First-principles data

When SrFe4P12 in Im-3 is calculated with r²SCAN, the absorption cross section per particle volume (C$_{abs}$/V) for a small sphere immersed in water, 400 to 700 nm is 3.6 μm²/μm³ and the absorption cross section per particle volume (C$_{abs}$/V) for a small sphere immersed in water, 700 to 1350 nm is 2.2 μm²/μm³.

We ran r²SCAN on Ba$_{2}$InO$_{3}$Br in P4/nmm and found that its bulk modulus B is 56 GPa.

We ran r²SCAN on Nb$_{3}$Pt$_{4}$Al$_{2}$ in C2/m and found that its mean Bader effective charge Q$_{B}$ of Nb is 1.12 e, its mean Bader effective charge Q$_{B}$ of Pt is -1.78 e and its mean Bader effective charge Q$_{B}$ of Al is 1.88 e.

When AgZn4Al5 in C2/m is calculated with r²SCAN, the DOS at E$_{F}$ is 0.31 per eV per atom.